monoclinic HfO2 [P21/c], Hg on Hf's site, net spin 0 μB at charge +2 and 1 μB at charge +1 by HSE06 (remark: such energies were too low in their lab check) -> vertical emission energy if radiative (electron capture at charge +2) 3.60 eV
4H-silicon carbide [P6_3mc, #186], substitutional Se impurity at the C site (SeC), at the h site of C, total magnetic moment 1 μ_B for q = +1 and 0 μ_B for q = 0 by HSE06 (remark: such energies were too low in their lab check) -> vertical emission energy if radiative (electron capture at charge +1) 0.07 eV, vertical photoionization energy (electron release from charge 0) 0.93 eV, vertical emission energy if radiative (hole capture at charge 0) 2.21 eV, vertical photoionization energy (hole release from charge +1) 3.08 eV
diamond cubic Si [Fd-3m], Ni on Si's site, net spin 0 μB at charge 0 and 1 μB at charge -1 by HISS (remark: the spin is unsure; such values missed their lab check) -> vertical emission energy if radiative (electron capture at charge 0) 0.48 eV, vertical photoionization energy (electron release from charge -1) 0.92 eV, vertical emission energy if radiative (hole capture at charge -1) 0.50 eV, vertical photoionization energy (hole release from charge 0) 0.94 eV
wurtzite GaN [P63mc], Cu on Ga's site, net spin 3 μB at charge +1 and 2 μB at charge 0 by r²SCAN (remark: such energies were too low in their lab check) -> vertical emission energy if radiative (electron capture at charge +1) 1.92 eV, vertical photoionization energy (hole release from charge +1) 0.45 eV